First-principles data

Formula; Symmetry; Theory; Orientationally averaged ρλ figure of merit [10⁻¹⁶ Ω m²]; ρλ figure of merit for basal-plane transport [10⁻¹⁶ Ω m²]; Product of resistivity and electron mean free path along the c direction [10⁻¹⁶ Ω m²]; Poisson's ratio (Voigt–Reuss–Hill average); Longitudinal sound velocity v_l (polycrystalline) [km s⁻¹]; Aggregate shear-wave velocity V_S [km s⁻¹]
NiSnTe2; R-3m; DFT (PBEsol); 8.444; 9.101; 7.379; 0.319; 3.800; 1.959